a mean-field microkinetic model on optB88-vdW//rev-vdW-DF2 (worse than guessing on published processes) run on thermal atomic layer deposition of ruthenium from Ru(2,4-dimethylpentadienyl)2 and NH3 on the Ru(10-11) surface, doses: 10 Pa for 2 s then 100 Pa for 10 s, with 5 s purges, dmpd: 2,4-dimethylpentadienyl (remark: this model missed its lab check; the model has no sink for the precursor's carbon, so any that stays limits growth; self-limited growth) finished: net growth per cycle (GPC) of Ru at 400 °C = 0.27 atoms/nm²
a mean-field microkinetic model on optB88-vdW//rev-vdW-DF2 (worse than guessing on published processes) run on thermal ALD of RuSi on Ru/Si-terminated CsCl-type RuSi(110) from Ru(acac)2(CO)2, then SiH2Cl2, doses: 10 Pa for 2 s then 100 Pa for 10 s, with 5 s purges, acac: acetylacetonate (remark: this model missed its lab check; the model has no sink for the precursor's carbon, so any that stays limits growth; some by-products' volatility is assumed; saturation is unsure, as dense layers rebuild the surface; no growth of RuSi, with solid SiO2 favoured; that may be false, as this functional puts deposition too far uphill) finished: net growth per cycle (GPC) of Ru at 100 °C = 0.00 atoms/nm², net growth per cycle (GPC) of Si at 100 °C = 0.0051 atoms/nm²